Computed values

[transition-state theory on rev-vdW-DF2//r2SCAN+rVV10] clean W(110), reaction [C2H5O]* + MoO2Cl2 → Cl* + [C2H5O]MoO2Cl* at a full inhibitor layer of ethanol (bound by EtOH → C2H5O* + ½ H2; 6.7 per nm²), less one molecule per cell,, supercell area 1.48 nm², p_gas = 10 Pa (remark: not checked against measurements; from a constrained structure, not a true saddle; other bonds change too; the adsorbed precursor is ionized, so this holds only at about one per cell; the reference layer relaxed to a lower form; the top may be a constrained point on the way into the layer; with estimated vibrations): log₁₀ of the net reaction rate per surface site (s⁻¹) at 250 °C, side reactions ignored = -0.3, log₁₀ of the net reaction rate per surface site (s⁻¹) at 400 °C, side reactions ignored = -0.4, log₁₀ of the net reaction rate per surface site (s⁻¹) at 550 °C, side reactions ignored = -0.4
[r2SCAN+rVV10] amorphous HfO2 with 6.7 OH per nm², carrying the product of Mo(CO)6 → Mo(CO)5* + CO, reaction Mo(CO)5* + H2 → Mo(CO)4(H2)* + CO, 1.19 nm² cell (remark: one patch of a glass that a learned potential made): final-state (FS) bond length of the new Mo–H bond = 2.05 angstrom
[transition-state theory on r2SCAN+rVV10] clean TiN (100) facet, reaction [C4H9S]* + LaCp3 → C5H5* + [C4H9S]La(C5H5)2 (LaCp3 = tris(cyclopentadienyl)lanthanum) at a full inhibitor layer of butanethiol (bound by BuSH → C4H9S* + ½ H2; 5.6 per nm²), supercell area 1.78 nm², p_gas = 10 Pa (remark: not checked against measurements; an inhibitor lifts off the surface, over an unknown barrier; from a constrained structure, not a true saddle; the reference layer relaxed to a lower form; with estimated vibrations): activation energy of the reaction from the adsorbed state, from the local Arrhenius slope at 250 °C = 4.53 eV, log10 of the first-order pre-exponential factor for reaction of the adsorbed species in s⁻¹ at 250 °C = 12.7, log10 of the surface reaction rate constant relative to the adsorbed state, k in s⁻¹, T = 250 °C = -30.9, decadic logarithm of the reaction probability per incident molecule at 250 °C = -42.6
[rev-vdW-DF2//r2SCAN+rVV10] bare Cu(100), reaction HfCp(NMe2)3 → Hf(NMe2)3* + C5H5* (HfCp(NMe2)3 = (cyclopentadienyl)tris(dimethylamido)hafnium), 1.01 nm² cell (remark: r2SCAN+rVV10 missed its lab check on barriers; a higher saddle may lie on the way; crowded by its periodic images; the adsorbed molecule has a nearly broken bond): activation energy from the adsorbed state = 0.84 eV
[transition-state theory on rev-vdW-DF2//r2SCAN+rVV10] SiOCH, modeled as methylated amorphous SiO₂ with 2.8 Si-CH₃ and 1.4 OH per nm², reaction O-H* + Cu(hfac)2 → O-Cu(hfac)* + Hhfac (Cu(hfac)2 = bis(hexafluoroacetylacetonato)copper), supercell area 2.90 nm², p_gas = 10 Pa (remark: this method missed its lab check on sticking probabilities; one patch of a glass that a learned potential made; the slab may have a lower form): activation energy of the reaction from the adsorbed state, from the local Arrhenius slope at 250 °C = 1.16 eV, log10 of the surface reaction rate constant relative to the adsorbed state, k in s⁻¹, T = 250 °C = 1.5, decadic logarithm of the reaction probability per incident molecule at 250 °C = -8.8
[transition-state theory on r2SCAN+rVV10] clean Ru(0001), reaction Ru(tmm)(CO)3 → C7H5O3Ru* + H* (by C-H scission; Ru(tmm)(CO)3 = tricarbonyl(trimethylenemethane)ruthenium) at a full inhibitor layer of benzenethiol (bound by PhSH → C6H5S* + ½ H2; 1.9 per nm²), supercell area 1.57 nm², p_gas = 10 Pa (remark: not checked against measurements; the inhibitors move aside, over an unknown barrier; the top may be a constrained point on the way into the layer; with estimated vibrations): activation energy of the reaction from the adsorbed state, from the local Arrhenius slope at 250 °C = 1.04 eV, log10 of the first-order pre-exponential factor for reaction of the adsorbed species in s⁻¹ at 250 °C = 12.5, log10 of the surface reaction rate constant relative to the adsorbed state, k in s⁻¹, T = 250 °C = 2.4, log10 of the reverse rate constant in s⁻¹ at 250 °C = 4.0, decadic logarithm of the reaction probability per incident molecule at 250 °C = -10.1
[optB88-vdW//r2SCAN+rVV10] clean C54-TiSi₂(001), reaction C3H9Si* → CH3* + C2H6Si* at a full inhibitor layer of (dimethylamino)trimethylsilane (bound by SiMe3(NMe2) → SiC3H9* + C2H6N*; 1.3 per nm²), lateral cell area: 1.57 nm² (remark: r2SCAN+rVV10 missed its lab check on layers' densities and losses; the slab has a lower form): ΔE‡ = 1.07 eV